DFT results

inverse spinel Mg2SnO4 (Imma)
functional: r²SCAN
density: 4.76 g/cm³
energy above competing phases: 10 meV/atom
cohesive energy: 5.08 eV/atom
experiment: Mg2SnO4 (Fd-3m): density = 4.74 g/cm³

anti-ThCr2Si2-type La₂BiO₂, (105) facet
functional: r²SCAN+rVV10
remark: perhaps lowered by a distortion
surface energy: 0.98 J/m²

MgAg4Zn3 (Im-3m)
functional: r²SCAN
net magnetic moment: 0.00 μB per atom

SrLaNiO4 (I4mm), wavelength: 555, thickness: 200
functional: r²SCAN
least plasma energy over polarisations: 0.04 eV
ratio of the second-greatest to the greatest of the three principal plasma energies: 0.14
reflectance at 555 nm: 20 %
plasmonic quality −ε1/ε2 at 555 nm: 0.00
lightness L*: 51
redness a*: 2

Ag₃Au₃Ge₁₀P₁₂ (R3m)
functional: r²SCAN+rVV10
density: 6.02 g/cm³
energy above competing phases: 128 meV/atom
cohesive energy: 3.67 eV/atom
states at Fermi level: 0.09 per eV per atom

Pb₃WO₆ (R3)
functional: HSE06
volume: 16.6 Å³ per atom

In4GaAl3Te8I4Br4 (P3m1)
functional: r²SCAN+rVV10
net magnetic moment: 0.00 μB per atom

Ga₃Ge₂AsSe₃ (P2₁)
functional: r²SCANh
calculated least direct gap: 1.89 eV
calculated band gap with spin-orbit coupling: 1.81 eV
density: 5.08 g/cm³
energy above competing phases: 71 meV/atom

MoTc4Si3 (I4/mcm), (111) surface
functional: r²SCAN
work function: 4.52 eV

AuAsTe (C2/c)
functional: HSE06
calculated band gap: 0.61 eV

GeVO₃ (R3̄)
functional: r²SCAN+U
calculated least direct gap: 1.84 eV

ThPtBi (F-43m)
functional: r²SCAN+rVV10
formation energy: -0.92 eV per atom

NbNF (P4/mmm)
functional: r²SCAN
density: 5.75 g/cm³
cohesive energy: 6.09 eV/atom
states at Fermi level: 0.34 per eV per atom

Na2CuAsS4 (C2)
functional: r²SCAN
density: 2.95 g/cm³
cohesive energy: 3.28 eV/atom

La3Bi2Te3 (I4/mmm)
functional: r²SCAN+rVV10
shear modulus: 26 GPa
Young's modulus: 66 GPa

Li₂Ca₅Sc₄O₁₀ (R3̄m)
functional: r²SCAN, for the best-conducting or the mean polarisation
energy of the lowest plasmon for the best-conducting or the mean polarisation: 2.09 eV